First-principles data

r2SCAN with a full core hole predicts that an O atom (of a hydroxyl; neighbours Zn at 1.93 Å (which has 4 O), In at 2.08 Å (6 O); H at 0.986 Å; 0.99 Å from the defect) at interstitial H (charge +1; as a hydroxyl; nearest metals Zn at 2.5 Å, In at 2.6 Å, Ga at 3.0 Å, In at 3.0 Å and In at 3.2 Å) in amorphous InGaZnO$_{4}$ (1 eV broadening, energies calibrated against the measured ZnO peak) (remark: such values missed their lab check; a learned potential made the glass; includes a lasting rearrangement of the glass) has an onset of the O K-edge absorption (where the cross-section reaches 0.25 Mb) of 533.20 eV, a centroid of the O K-edge absorption (over 528 to 548 eV) of 539.46 eV and a peak energy of the O K-edge absorption (the only peak) of 538.9 eV.